three-coordinate F in the HfO<sub>2</sub> layer of a HfO<sub>2</sub> (2 nm)/SiO<sub>2</sub> (1.1 nm) gate stack with an interface dipole of +0.2 V
functional: PBEsol
equivalent oxide thickness: 1.55 nm